Calculated properties

[r2SCAN] MnPt3 (I4/mmm): unscreened Drude plasma frequency ħω_p = 4.13 eV, minimum unscreened plasma energy over polarizations = 3.71 eV, −Re(ε)/Im(ε) at a wavelength of 633 nm = 0.14, solar-weighted absorptance of an optically thick sample = 33 %, luminous transmittance T_lum for a 10 nm thin film = 13 %, spectral extent of optical hyperbolicity = 0.00 eV
[r²SCAN+U] CrHfF6 (I4/mmm, tetragonal): formation energy per atom = -3.5 eV per atom
[r2SCAN] Chevrel phase LiMo6Se8: zz component of the Li electric-field-gradient tensor in its principal axis system = -0.17 ×10²¹ V/m², Li quadrupolar asymmetry parameter ηQ = 0.00, absolute value of the nuclear quadrupole coupling constant of lithium = 0.163 MHz, highest-frequency Li NQR line = 0.081 MHz, zz component of the Mo electric-field-gradient tensor in its principal axis system = 2.83 ×10²¹ V/m², Mo quadrupolar asymmetry parameter ηQ = 0.26
[r2SCAN] Sc2MnCo3 (P6_3/mmc, hexagonal): interband ε2 at 0.5 eV = 54, interband ε2 at 0.75 eV = 66, interband ε2 at 1 eV = 51, interband ε2 at 1.25 eV = 36, interband ε2 at 1.5 eV = 31, interband ε2 at 2 eV = 22
[r2SCAN] CeCuPb (P6_3/mmc, hexagonal): 6s orbital population per Pb atom (occupied states) = 1.5, barycentre of the filled part of the Pb 6s band referenced to the Fermi energy = -9.01 eV, 6p orbital population per Pb atom (occupied states) = 3.2, barycentre of the filled part of the Pb 6p band referenced to the Fermi energy = -2.07 eV
[r2SCAN] ordered SrW0.5Mo0.5O3 (P2_1/c, monoclinic): average spin moment per W atom including induced moments = 0.76 μB, average spin moment per Mo atom including induced moments = 2.39 μB
[r2SCAN] La4ScMg3 (P4/mmm): interband ε2 at 3 eV = 11, interband ε2 at 5 eV = 3.7
[r²SCAN+U] LiAgMoCl6 (P-31c, trigonal): E_hull = 21 meV per atom, volumetric mass density = 3.42 g/cm3
[r²SCAN+rVV10] CsRhUS3 (Cmcm, orthorhombic): Rh 4d partial density of states at the Fermi level per eV per Rh atom = 0.63, U 6d partial density of states at the Fermi level per eV per U atom = 0.079, U 5f partial density of states at the Fermi level per eV per U atom = 1.19, S 3p partial density of states at the Fermi level per eV per S atom = 0.081
[r2SCAN] marcasite-type copper diselenide: bare plasma frequency ωpl = 4.74 eV, root-mean-square Fermi velocity = 6.01 ×10⁵ m/s, bulk resistivity × electron mean free path = 13.6 ×10⁻¹⁶ Ω m², ωp,min = 4.22 eV, max. plasma freq. = 5.28 eV, product of resistivity and electron mean free path along the most favourable axis = 11.2 ×10⁻¹⁶ Ω m² [experiment: CuSe2 (phase not stated): plasma energy = 5.4 eV (approximate, free-carrier part with interband transitions removed, reflectivity Drude-oscillator fit)]
[r2SCAN] Ta3Fe4Ga (R-3m, rhombohedral): DOS at the Fermi level (SOC included) = 0.39 per eV per atom
[r²SCAN+U+rVV10] Cs3MnBr5 (I4/mcm): CBM effective mass = 3.20 m_e